When an N atom (in C6H18N3Sn; bonded to 2 C and Sn, and to Zn of the surface; one of 2 alike) of the adsorbed product of the step O-H* + Sn(NMe2)4 → O-Sn(NMe2)3* + HNMe2 on (0001)-oriented wurtzite-phase ZnO, surface-hydroxylated to 5.6 bridging OH groups/nm² (coverage 0.92 per nm²) is calculated with r2SCAN+rVV10 (remark: the slab has an unscreened polarization field; the product may have lower forms), the r(N-C) is 1.47 Å, the r(N-Sn) is 2.24 Å, the length of the N-Zn bond to the substrate is 2.28 Å and the Δz above the uppermost heavy atom of the adsorbate-free surface is 1.3 Å.

We ran r2SCAN+rVV10 on an N atom (bonded to 2 C and Sn, and to Si of the surface) of intact adsorbed Sn(NMe2)4 on amorphous Si3N4 with 4.3 NH2 and 4.3 NH per nm² (coverage 0.86 per nm²) (remark: one small patch, and a learned potential made the glass; the surface is metastable, as it has a lower form; partly dissociated, with a bond stretched by over 18%; a bond of the surface opens) and found that its r(N-C) is 1.48 Å, its r(N-Sn) is 2.40 Å, its length of the N-Si bond to the substrate is 1.83 Å and its Δz above the uppermost heavy atom of the adsorbate-free surface is 0.3 Å.

When an N atom (bonded to 2 C and Si, and to Al of the surface) of intact adsorbed SiH3(NMe2) on clean NiAl(110) slab (coverage 1.08 per nm²) is calculated with r2SCAN+rVV10, the r(N-C) is 1.48 Å, the r(N-Si) is 1.83 Å, the length of the N-Al bond to the substrate is 2.13 Å and the Δz above the uppermost heavy atom of the adsorbate-free surface is 2.3 Å.

We ran r2SCAN+rVV10 on an N atom (in C16H41N4Nb; bonded to 2 C and Nb) of reacted Nb(NtBu)(NEt2)3 (turned into C16H41N4Nb (with H2 from the slab, on O)) on (101) surface of α-cristobalite SiO2 with a single-silanol density of 4.9 nm⁻² (coverage 0.61 per nm²) (remark: other products may be lower) and found that its r(N-C) is 1.46 Å, its r(N-Nb) is 2.01 Å and its Δz above the uppermost heavy atom of the adsorbate-free surface is 3.7 Å.

When an N atom (bonded to 2 C and Si, and to Al of the surface) of intact adsorbed SiMe3(NMe2) on a-Al2O3 (7.2 OH/nm²) (coverage 0.90 per nm²) is calculated with r2SCAN+rVV10 (remark: one small patch, and a learned potential made the glass; the surface is metastable, as it has a lower form), the r(N-C) is 1.49 Å, the r(N-Si) is 1.84 Å, the length of the N-Al bond to the substrate is 2.12 Å and the Δz above the uppermost heavy atom of the adsorbate-free surface is 0.2 Å.

We ran r2SCAN+rVV10 on an N atom (in C6H14N; bonded to 2 C, and to Ru of the surface) of the adsorbed product of the step SiH3(NiPr2) → SiH3* + NiPr2* on adsorbate-free Ru (0001) facet (coverage 0.99 per nm²) (remark: the product may have lower forms) and found that its r(N-C) is 1.47 Å, its length of the N-Ru bond to the substrate is 1.98 Å and its Δz above the uppermost heavy atom of the adsorbate-free surface is 2.1 Å.

When an N atom (bonded to C and Ta) of gaseous (tert-butylimido)tris(dimethylamido)tantalum (Ta(NtBu)(NMe2)3) (isolated molecule) is calculated with r2SCAN+rVV10, the r(N-C) is 1.43 Å and the r(N-Ta) is 1.78 Å.

We ran r2SCAN+rVV10 on an N atom (bonded to 2 C and Ti, and to Si of the surface; one of 2 alike) of intact adsorbed Ti(NMe2)4 on bare Si(100), with buckled dimers (p(2×2)) (coverage 0.85 per nm²) (remark: partly dissociated, with a bond stretched by over 18%) and found that its r(N-C) is 1.48 Å, its r(N-Ti) is 2.27 Å, its length of the N-Si bond to the substrate is 1.85 Å and its Δz above the uppermost heavy atom of the adsorbate-free surface is 1.4 Å.